First-principles data

DFT-LDA predicts that Hf<sub>2</sub>Zr<sub>2</sub>C<sub>3</sub> in #2 has a density of states within about 0.4 eV of the Fermi level of 0.347 states/eV per atom.
MACE-MPA-0 (machine-learned potential) gives a neutral Zn-on-Ag antisite in Ag2Zn3Al2 in C2/m (28-atom cell, from the pure elements) a formation energy of 0.18 eV.
DFT (PBEsol) predicts that oxygen on the nitrogen site (site 2 of 2) in CdSiN<sub>2</sub> in #33 (1 out of 16) has a substitution energy of -1.29 eV.
MS1 gives A15 Cr<sub>3</sub>Si a density of states within about 0.4 eV of the Fermi level of 0.644 states/eV per atom.
DFT-LDA predicts that MgCd<sub>2</sub>ZnTe<sub>2</sub>S<sub>2</sub> in #35 has a volume of 26.6 Å³ per atom.
DFT (PBEsol) predicts that a neutral americium vacancy in AmOBr in #129 (supercell of 24 atoms) has a net spin moment of the cell of 39 μB and a largest spin moment on one atom of 5.127 μB.
r2SCAN meta-GGA predicts that a neutral gold-on-calcium antisite defect in Ca<sub>2</sub>Pd<sub>3</sub>AuGa<sub>4</sub> in #115 (vs. pure elements, 30 atoms/cell) has a formation energy of 2.59 eV.
r2SCAN meta-GGA predicts that a (100)-oriented Hf<sub>4</sub>CN surface in #109 (3.8 Å thick) has a density of states within about 0.2 eV of the Fermi level of 0.904 states/eV per atom.